Ga5H9 in I4mm, at 1 GPa by r2SCAN+D3(BJ) => median energy of the optical transitions 5.306 eV
LaOTe in Cmce by MACE-MPA-0 (machine-learned potential) (remark: without LO-TO splitting) => highest zone-center phonon 407 cm⁻¹
PbSn$_3$Te$_4$ in Pm-3m by HSE => volume 33 Å³ per atom
Ti3Pt12Cu in P4/mmm by HSE => density of states within about 0.4 eV of the Fermi level 0.453 states/eV per atom